Calculated properties

At the DFT-PBEsol level, the band of the rock of NH2 bonded to N (mixed with the bend of NH bonded to Mo and N; one mode per cell) at the reacting site after the step O-MoCl4* + N2H4 → O-MoCl3(NHNH2)* + HCl (earlier: MoCl5 binds at O-H and loses Cl as HCl) on (101) surface of α-cristobalite SiO2 with 4.9 Q³ silanols/nm² (cell area 1.6 nm²) (remark: such values missed their lab check in r2SCAN+rVV10; the product may have lower forms) shows a harmonic wavenumber of 1178 cm-1.

According to DFT-PBEsol, the band of the Si-N stretch of NH2 bonded to Si (the higher in wavenumber of 2 such; 2 modes per cell) at the reacting site after the step N-H* + Hf(NMe2)4 → N-Hf(NMe2)3* + HNMe2 on β-phase Si3N4 (0001) surface with areal densities of 6.0 NH2/nm² and 6.0 NH/nm² (cell area 1.5 nm²) (remark: such values missed their lab check in r2SCAN+rVV10; the product may have lower forms) has a harmonic wavenumber (intensity-weighted mean) of 846 cm-1.

According to HSE06 at r²SCAN's lattice, Be_Ga–Be_i in wurtzite GaN (space group P63mc, No. 186) (charge +1, Cs symmetry, local vibrational mode: the 2nd highest of 10) has a harmonic wavenumber of 817 cm-1.

At the DFT-PBEsol level, the band of the symmetric N-H stretch of NH2 bonded to Mo and N (one mode per cell) at the reacting site after the step N2H4 → NHNH2* + H* (N2H4 dissociates at a bond to H) on Mo(110)-(2×1)-O surface, 0.5 ML O in threefold hollows (cell area 1.1 nm²) (remark: such values missed their lab check in r2SCAN+rVV10; the product may have lower forms) shows a harmonic wavenumber of 3248 cm-1.

At the DFT-PBEsol level, the band of the skeletal bend at N bonded to two C and Hf (mixed with the symmetric N-C stretch of CH2 bonded to C and N; rock of CH3 bonded to C; the highest in wavenumber of 3 such; one mode per cell) at the reacting site after the step Si-H* + Hf(NEt2)4 → Si-Hf(NEt2)3* + HNEt2 on H-terminated Si(100)-(2×1) (one H per dimer atom) (cell area 1.2 nm²) (remark: the product may have lower forms) shows a harmonic wavenumber of 551 cm-1.

According to PBEsol at r²SCAN's lattice, As_Si–C_i in 4H-SiC (4H polytype, charge 0, Cs symmetry, local vibrational mode: the highest of 2, mainly a stretch of C-C) has a harmonic wavenumber of 1422 cm-1.

At the DFT-PBEsol level, the band of the symmetric C-H stretch of CH3 bonded to Si (3 modes per cell) at the reacting site after the step O-H* + SiMe3(NMe2) → O-SiMe3* + HNMe2 on AlN(10-10), with one OH on each top Al and one H on each top N (0.9 nm² cell) (remark: the product may have lower forms) shows a harmonic wavenumber (intensity-weighted mean) of 2941 cm-1.

According to DFT-r2SCAN, Ta_Hf–H_i in HfO2 (space group Pca21, No. 29) (charge 0, C1 symmetry, local vibrational mode: the highest of 3, mainly a stretch of Ta-H) has a harmonic wavenumber of 1839 cm-1 and a harmonic wavenumber (D in place of the defect's H) of 1308 cm-1.

According to r²SCAN+rVV10, the band of the bend of OH bonded to two Zn (the lower in wavenumber of 2 such; one mode per cell) at the reacting site after the step O-H* + HfCl4 → O-HfCl3* + HCl on amorphous InGaZnO4 surface model (OH coverage = 6.9 nm⁻²) (cell area 1.2 nm²) (remark: such values missed their lab check in r2SCAN+rVV10; one small patch, and a learned potential made the glass; the product may have lower forms) has a harmonic wavenumber of 575 cm-1 and a harmonic wavenumber with D in place of H of 430 cm-1.